CdAl2Co4Mn in Pmmm, #47; r2SCAN+rVV10; density of states N(E) averaged over approximately EF ± 0.2 eV: 0.468 states/eV per atom; spin polarisation in the vicinity of the Fermi level: 20.82 %; maximum atom-resolved spin moment: 3.059 μB
Np2KTe6 in Immm, #71, (001)-plane biaxial strain: +3%, cell clamped out of plane; r2SCAN; density of states N(E) averaged over approximately EF ± 0.2 eV: 0.503 states/eV per atom; spin polarisation in the vicinity of the Fermi level: 99.92 %; maximum atom-resolved spin moment: 3.614 μB; strain energy per atom: 12.63 meV atom⁻¹; average of the two in-plane principal stresses (tension taken as positive): 1.789 GPa
Rb2TaBr6 in Fm-3m; r2SCAN; density of states N(E) averaged over approximately EF ± 0.2 eV: 1.032 states/eV per atom; Hill shear modulus: 7.32 GPa; aggregate Young's modulus Y (VRH): 18.69 GPa; elastic stiffness coefficient c11: 20.36 GPa; elastic stiffness coefficient c12: 10.72 GPa; elastic stiffness coefficient c44: 9.69 GPa
hexagonal close-packed Ni, ε_biax = -1% in the (10-10) plane; LDA; density of states N(E) averaged over approximately EF ± 0.2 eV: 1.932 states/eV per atom; mean Fermi velocity ⟨vF⟩: 1.997 10⁵ m/s; spin polarisation in the vicinity of the Fermi level: -82.19 %; maximum atom-resolved spin moment: 0.612 μB; strain energy per atom: 2.957 meV atom⁻¹; average of the two in-plane principal stresses (tension taken as positive): -4.349 GPa; vs expt.: unstrained Ni (fcc, Fm-3m): ordered moment = 0.6 μB (for Ni, 0 K, neutron diffraction)
Ga3InCo4La2 in P-4m2, #115; TASK; density of states N(E) averaged over approximately EF ± 0.2 eV: 0.567 states/eV per atom
HfWTi2Si4 in Pmm2; PBEsol; density of states N(E) averaged over approximately EF ± 0.2 eV: 0.473 states/eV per atom; Hill shear modulus: 73.66 GPa; aggregate Young's modulus Y (VRH): 191.6 GPa; VRH Poisson's ratio: 0.300; speed of sound (longitudinal, polycrystalline): 5.755 km s⁻¹; vt (polycrystal): 3.074 km s⁻¹
Hf3Te4 in R-3m; HSE06; density of states N(E) averaged over approximately EF ± 0.2 eV: 0.629 states/eV per atom
GaMnHfC in P-6m2, #187, treated as non-magnetic; LDA; density of states N(E) averaged over approximately EF ± 0.2 eV: 0.881 states/eV per atom; energy referenced to the solution from a ferromagnetic initial guess: 38.15 meV per Mn atom
Nb2Se in P4/nmm, #129, ε_biax = -2% in the (001) plane; GFN1-xTB (tight binding) (remark: doubtful: it relaxed to a cell whose proportions differ from the given one's by over 8%); density of states N(E) averaged over approximately EF ± 0.2 eV: 1.173 states/eV per atom; strain energy per atom: 5.885 meV atom⁻¹; average of the two in-plane principal stresses (tension taken as positive): -2.878 GPa
Hf2Ag5 in I4/mmm; AM05; density of states N(E) averaged over approximately EF ± 0.2 eV: 0.357 states/eV per atom
Cu4CaAs2 in R-3m, #166, under +3.6% shear between [11-20] and [1-100]; r2SCAN; density of states N(E) averaged over approximately EF ± 0.2 eV: 0.185 states/eV per atom; strain energy per atom: 3.268 meV atom⁻¹; shear stress: 1.832 GPa
RhMgSi2 in P21/m, #11; HSE06; density of states N(E) averaged over approximately EF ± 0.2 eV: 0.252 states/eV per atom